compound, system, method, remark, "log10(net TOF / s⁻¹) at 150 °C, without competing reactions", "log10(net TOF / s⁻¹) at 250 °C, without competing reactions", "log10(net TOF / s⁻¹) at 350 °C, without competing reactions"
clean W(110), "reaction Hf(MeCp)2Me2 → Hf(MeCp)Me2* + MeCp* (Hf(MeCp)2Me2 = dimethylbis(methylcyclopentadienyl)hafnium) at a full inhibitor layer of butanethiol (bound by BuSH → C4H9S* + ½ H2; 6.1 per nm²), less one molecule per cell,, in-plane cell area 1.48 nm², pressure of the gas 10 Pa", transition-state theory on r²SCAN+rVV10, "not checked against measurements; from a constrained structure, not a true saddle; the final products' energy is unknown; the inhibitors move aside, over an unknown barrier; the reference layer relaxed to a lower form; with estimated vibrations", -68.9, -56.3, -47.8